Calculated properties

Hf4AsN4Te in Pmma, (100) surface; r2SCAN; surface energy 0.75 J m-2
Ti₂GaAl in Fm-3m, #225; r2SCAN; cell volume per atom 15.8 Å³ per atom
SrTa₂O₆ in Fm-3m, #225, ion: Cu, by: interstitial, directions: 1; HSE06 (on a learned potential's structures, which DFT didn't relax again where its forces were small, with any size correction from that potential's own relaxations, and in HSE06's lattice); copper interstitial migration energy along the most favorable pathway (HSE06) 4.16 eV
K8Ba8IrNb7S32 in Pm; r2SCAN; crystallographic density D_x 3.34 g cm⁻³; E_compound − E_competing phases 32 meV per atom; E_coh 4.64 eV per atom
Rb₂PdSi₅S₁₂ in P4/nbm, #125; r2SCAN; calculated energy gap 1.73 eV
NbV₂Re₆N₆ in P6₃/mmc, #194; r2SCAN; bulk modulus B_0 391 GPa
GdAl₃₄BN₃₆ in P3m1, #156; r2SCAN; E_form -1.55 eV per atom
YTiSi in I4/mmm, #139; r2SCAN; crystallographic density D_x 4.40 g cm⁻³; E_compound − E_competing phases 10 meV per atom; E_coh 5.22 eV per atom; D(E_F) 0.46 per eV per atom
CoGa₅(BO₃)₆ in P-3, #147; r2SCAN; shear modulus 123 GPa; modulus of elasticity 311 GPa
Cs₂NaBiO₃ in P2₁3, #198, (2 2 1) slab; r2SCAN (remark: perhaps lowered by a distortion); surface energy 0.28 J m-2
Ni₃Bi₂S₂ in I2₁3, #199; r²SCAN+rVV10; bulk modulus B_0 81 GPa
Ba₃Pb₂TiO₉ in P-3m1, #164; HSE06; cell volume per atom 14.5 Å³ per atom
Sr₅LaAlHf₃Ge₂O₁₈ in Cm, #8, (1 1 0) slab, against: GaN; HSE06, as a correction to r²SCAN (remark: from the mean of two unlike faces); ionization potential from the HSE06 hybrid functional 6.88 eV; HSE06 electron affinity 0.47 eV
LaCu₄Ag in F-43m, #216; r2SCAN; E_form -0.15 eV per atom
TlBiSi₂O₆ in P-1, #2; r2SCAN; E_form -2.24 eV per atom
Ga₆Te₅Se in P-62m, #189; r²SCAN+rVV10; calculated energy gap 0.85 eV